Computed values

[HSE06 hybrid DFT] polar orthorhombic (Pca21) Hf0.5Zr0.5O2 with Yb on 18.8% of the cation sites and compensating vacancies on 4.69% of the O sites, stress-free, one quasi-random Hf13Zr13Yb6O61 cell (remark: not checked against measurements; the polar phase is strongly distorted; 4f levels left out): calculated band gap (counting any defect levels) = 4.96 eV
[r²SCAN+rVV10] substitutional C on the N site at the 180° domain wall lying in the (11-20) plane of wurtzite AlN, armchair inversion domain boundary, defect charge state -1, one defect per 107 Å² of wall area, wall kept planar as it moves (remark: not checked against measurements): barrier for the same area of wall without the defect = 2.042 eV
[LC-ωPBE-D3(BJ)/SMD//B3LYP-D4] aqueous cleavage of the B-O bond of [B(OH)2F-OSiH3]⁻ (a cluster model of borosilicate glass) by H3PO4, 1 M etchant, +3 explicit H2O, dissociative route (remark: this method missed its lab check; the change with temperature is unreliable): log10 of the Eyring rate per bond in s⁻¹ (80 °C, 1 mol/L of etchant) = 5.6, log10 of the Eyring rate per bond in s⁻¹ (160 °C, 1 mol/L of etchant) = 5.1
[CCSD(T)//ωB97X-D3(BJ)] the gas-phase ion-pair formation e⁻ + SeF2 → SeF⁺ + F⁻ + e⁻ (remark: not checked against measurements): thermochemical threshold energy at 0 K = 10.00 eV